DFT results

Within rev-vdW-DF2, the reaction MoO2Br2* → MoO2Br* + Br* on Si-terminated Mo3Si(110) precovered with 8.9 Si per nm² (1.35 nm² cell) (remark: this method missed its lab check on clean surfaces' barriers) is found to have an activation energy from the adsorbed reactant of 0.26 eV, an ETS − E(gas-phase reactant) of -2.42 eV and a difference in gas-referenced transition-state energy between the covered and clean surfaces (covered − clean) of 0.46 eV. the reaction Co(tmeda)Cl2* → Co(CH3N(CH2)CH2CH2N(CH3)CH3)Cl2* + H* on Co/Si-terminated CoSi2(110) (tmeda: tetramethylethylenediamine) was studied in RPBE//rev-vdW-DF2, where its activation energy from the adsorbed reactant equals 1.39 eV and its ETS − E(gas-phase reactant) equals 1.33 eV. Co(CO)3(NO)* → Co(CO)2(NO)* + CO* on CH3-precovered (4.4 nm⁻²) Al/Co-terminated CoAl(110) (surface cell area 0.91 nm²) was studied in rev-vdW-DF2 (remark: this method missed its lab check on clean surfaces' barriers; the layer rearranges into a higher form than its reference, and a lower one may exist; the saddle has no imaginary mode on a rigid slab; further bonds break past the saddle), where its activation energy from the adsorbed reactant equals 0.02 eV. the reaction Mo(CH2CHCH2)Cp(CO)2* → Mo(CH2CHCH)Cp(CO)2* + H* on Mo(110) precovered with 4.6 NH per nm² (surface cell area 1.75 nm²) was studied in optB88-vdW//rev-vdW-DF2 (remark: the same calculation in rev-vdW-DF2 missed its lab check on clean surfaces' barriers; the barrier may be too high, as the path starts above the reactants' lowest state), where its activation energy from the adsorbed reactant equals 1.19 eV, its ETS − E(gas-phase reactant) equals -3.27 eV and its difference in gas-referenced transition-state energy between the covered and clean surfaces (covered − clean) equals 0.83 eV. Within r2SCAN+rVV10//rev-vdW-DF2, the decomposition of CH3CH(CH3)OH* to CH3CH(CH3)O* + H* over Rh(111) in the presence of coadsorbed cyclopentadienyl (Cp) at 1.9 nm⁻² (surface cell area 1.57 nm²) (remark: the same calculation in rev-vdW-DF2 missed its lab check on clean surfaces' barriers; the slab's lower magnetic state isn't used) is found to have an activation energy from the adsorbed reactant of 0.59 eV. Hf(NH)Cl2* → HfCl2* + NH* on Hf/N-terminated HfN(100) was studied in rev-vdW-DF2 (remark: this method missed its lab check), where its activation energy from the adsorbed reactant equals 2.00 eV. the reaction Al(CH3)* → Al* + CH3* on Al-terminated D023-ZrAl3(110) was studied in rev-vdW-DF2 (remark: this method missed its lab check), where its activation energy from the adsorbed reactant equals 0.81 eV. the reaction Al(N(CH3)2)(iPr-amd)* → Al(iPr-amd)* + N(CH3)2* on Al-terminated NiAl(100) (iPr-amd: N,N'-diisopropylacetamidinate) was studied in rev-vdW-DF2 (remark: this method missed its lab check), where its activation energy from the adsorbed reactant equals 0.85 eV. Within optB88-vdW//rev-vdW-DF2, CH2CH(CH)O(ads) → CHCH(CH)O(ads) + H(ads) on the Ir(100) surface (remark: the same calculation in rev-vdW-DF2 missed its lab check) is found to have an activation energy from the adsorbed reactant of 0.76 eV. Within r2SCAN+rVV10//rev-vdW-DF2, the reaction Co(tmeda)(C2H5)Cl* → Co(tmeda)Cl* + C2H5* on Co(0001) (tmeda: tetramethylethylenediamine) (remark: the same calculation in rev-vdW-DF2 missed its lab check; the path may rise further; the barrier may be far too high, as the path may not begin at the reactant's lowest pose; only an estimate, as no saddle converged) is found to have an activation energy from the adsorbed reactant of 1.17 eV. Within rev-vdW-DF2, the elementary step CCHCHCC* + * → CHCC* + CHC* on Si-terminated Mo5Si3(110) (remark: this method missed its lab check) is found to have an activation energy from the adsorbed reactant of 1.83 eV. Within rev-vdW-DF2, the reaction Al(Me-amd)(C2H5)2* → Al(C2H5)2* + Me-amd* on Al/Cu-terminated η2-CuAl(001) (axes b < c < a) (Me-amd: N,N'-dimethylacetamidinate) (remark: this method missed its lab check) is found to have an activation energy from the adsorbed reactant of 0.29 eV and an ETS − E(gas-phase reactant) of -1.60 eV. Within rev-vdW-DF2, H loss from adsorbed SiH3Cl to give SiH2Cl* and H* on the Co/Si termination of CoSi(100) after preadsorption of 8.5 Cl atoms nm⁻² (surface cell area 1.17 nm²) (remark: this method missed its lab check on clean surfaces' barriers; the surface itself rearranges; an adsorbed state may be short-lived) is found to have an activation energy from the adsorbed reactant of 0.86 eV. Within optB88-vdW//rev-vdW-DF2, the reaction Ru(EtCp)2* → Ru(cyclo[C(CHCH3)CHCHCHCH])(EtCp)* + H* on Al-terminated RuAl(100) precovered with 22.3 Ru per nm² (surface cell area 1.61 nm²) (remark: the same calculation in rev-vdW-DF2 missed its lab check on clean surfaces' barriers; an adsorbate's ring lies on the surface, and has nearly left its metal; it may split as it lands; the search may have missed a lower arrangement of the layer) is found to have an activation energy from the adsorbed reactant of 0.12 eV. the dissociation of adsorbed Si2H6 into adsorbed SiH3SiH2 and H on F-precovered Ru(0001) (11.8 F atoms per nm²) (surface cell area 1.02 nm²) was studied in rev-vdW-DF2 (remark: this method missed its lab check on clean surfaces' barriers; it may split as it lands; the barrier may be too high, as the path starts above the reactants' lowest state; an earlier saddle may be higher), where its activation energy from the adsorbed reactant equals 0.82 eV. CHCHCHCHCH* formation from adsorbed cyclopentadienyl on Cu(111) was studied in optB88-vdW//rev-vdW-DF2 (remark: the same calculation in rev-vdW-DF2 missed its lab check), where its activation energy from the adsorbed reactant equals 2.01 eV. Within r2SCAN+rVV10//rev-vdW-DF2, Ta(NH3)Br5* → TaBr5* + NH3* on the N-terminated ε-TaN(10-11) surface (remark: the same calculation in rev-vdW-DF2 missed its lab check; the path may rise further; only an estimate, as no saddle converged; a reactant or product has no intact minimum; further bonds break past the saddle) is found to have an activation energy from the adsorbed reactant of 0.12 eV. the reaction Si2H6* → SiH3SiH2* + H* on Si-terminated PtSi(011) (axes b < a < c) precovered with 15.8 Si per nm² (1.58 nm² cell) was studied in rev-vdW-DF2 (remark: this method missed its lab check on clean surfaces' barriers; the search may have missed a lower arrangement of the layer), where its activation energy from the adsorbed reactant equals 0.66 eV and its ETS − E(gas-phase reactant) equals 0.24 eV. the dissociation of adsorbed AlI3 into adsorbed AlI2 and I on the Ti-covered, Al-terminated Al3Ti(110) surface (17.9 Ti nm⁻²) (surface cell area 1.4 nm²) was studied in RPBE//rev-vdW-DF2 (remark: the surface itself rearranges; the program warned about an electronic state; an adsorbate has partly split; it may split as it lands; the saddle is mainly another motion than the bond's breaking; further bonds break past the saddle), where its activation energy from the adsorbed reactant equals 0.06 eV. Within rev-vdW-DF2, the reaction SiHI3* → SiHI2* + I* on Ni-terminated δ-Ni2Si(100) (axes b < a < c) precovered with 2.9 PF3 per nm² (1.05 nm² cell) (remark: this method missed its lab check on clean surfaces' barriers; the layer rearranges into a higher form than its reference, and a lower one may exist; an adsorbate has partly split; an adsorbed state may be short-lived) is found to have an activation energy from the adsorbed reactant of 0.28 eV. the reaction Mo((CH3)3CN)2(N(CH3)2)2* → Mo(CH3C(CH2)(CH3)N)((CH3)3CN)(N(CH3)2)2* + H* on Si-terminated tetragonal MoSi2(112) precovered with 19.4 Mo per nm² (1.65 nm² cell) was studied in optB88-vdW//rev-vdW-DF2 (remark: the same calculation in rev-vdW-DF2 missed its lab check on clean surfaces' barriers; an adsorbed state may be short-lived), where its activation energy from the adsorbed reactant equals 0.66 eV. the reaction Al(EtCp)(CH3)2* → Al(EtCp)(CH3)* + CH3* on Al-terminated Ni2Al3(10-11) was studied in r2SCAN+rVV10//rev-vdW-DF2 (remark: the same calculation in rev-vdW-DF2 missed its lab check; an adsorbate's ring lies on the surface, and has nearly left its metal; the saddle has no imaginary mode on a rigid slab; the saddle is mainly another motion than the bond's breaking; further bonds break past the saddle), where its activation energy from the adsorbed reactant equals 0.23 eV. Within rev-vdW-DF2, the reaction AlH3(N(CH3)3)* → AlH3* + N(CH3)3* on Al/Sc-terminated Al3Sc(111) precovered with 2.5 Me-amd per nm² (2.03 nm² cell, Me-amd: N,N'-dimethylacetamidinate) (remark: this method missed its lab check on clean surfaces' barriers; the layer rearranges into a higher form than its reference, and a lower one may exist; it may split as it lands; only an estimate, as no saddle converged) is found to have an activation energy from the adsorbed reactant of 0.53 eV. bond scission in SiFCH3* to give CH3* and SiF* on ZrSi2(021) with Si termination (axis convention c < a < b) was studied in RPBE//rev-vdW-DF2, where its activation energy from the adsorbed reactant equals 1.47 eV.